Within PET-MAD-S 1.6 (machine-learned potential), BeCd3S2Te2 (No. 25) (remark: without LO-TO splitting) is found to have a highest phonon wavenumber at q = 0 (without LO–TO splitting) of 459 cm^-1. Within PET-OMat-S (machine-learned potential), GaCu2PtSc4 (No. 166) is found to have a G_Hill of 41.06 GPa, a polycrystalline Young's modulus (Hill) of 107.9 GPa, a C11 of 161.3 GPa, a C12 of 72.78 GPa, a C13 of 56.99 GPa and a C33 of 173.8 GPa. Within PET-OMAD-S (machine-learned potential), HgPbSe2 (No. 166) is found to have a G_Hill of 9.50 GPa, a polycrystalline Young's modulus (Hill) of 26.98 GPa, an energy relative to the P3m1 phase of 28.25 meV atom⁻¹, a Poisson's ratio (Hill) of 0.421, a longitudinal sound velocity vl (polycrystalline) of 2.739 km/s and a transverse wave speed cT in a polycrystalline solid of 1.013 km/s. In3CuP2Te2 (No. 115) was studied in DFT-LDA, where its lowest optical-branch frequency at the BZ center (negative for an imaginary mode) equals 41.44 cm^-1.